First-principles data

monoclinic CaP3 (#12), lattice parameters set to BaP3 values by PET-OMat-S (machine-learned potential) (remark: without LO-TO splitting) → highest zone-center phonon frequency 398 cm⁻¹
monoclinic Al2In3As2NP2 (#8) by PET-OMAD-S (machine-learned potential) → formation energy -0.32 eV per atom
hexagonal GaAu2 (#194) by DFT (r2SCAN) → lowest optical phonon at the zone centre (negative if imaginary) 52.76 cm⁻¹
triclinic TiCu2BaTe3Se (#1) by DFT-PBEsol → hole mass (harmonic mean over directions) 0.373 m_e, shear modulus (Hill average) 14.65 GPa, Young's modulus (Hill average) 38.45 GPa, Poisson's ratio (Hill average) 0.312, longitudinal speed of sound in a polycrystal 3.103 km/s
orthorhombic MoW4 (#69) by DFT-PBEsol (remark: without LO-TO splitting) → highest zone-center phonon frequency 242 cm⁻¹
ScHf2B6 (P6/mmm) by PET-OMAD-S (machine-learned potential) → elastic constant C44 206.4 GPa, Poisson's ratio (Hill average) 0.135, longitudinal speed of sound in a polycrystal 7.400 km/s, transverse speed of sound in a polycrystal 4.806 km/s, elastic Debye temperature 734.5 K
monoclinic In2RbKAs2O (#8) by MS2 (remark: doubtful: it includes the strain energy of another functional's geometry) → energy of mixing from Rb2In2As2O and K2In2As2O in the C2/m structure 1.650 meV/atom
monoclinic Mg2Ca2Sr2AsP3 (#8), +2.25% [001]/[010] shear strain by DFT-PBEsol (remark: without LO-TO splitting) → highest zone-center phonon frequency 346 cm⁻¹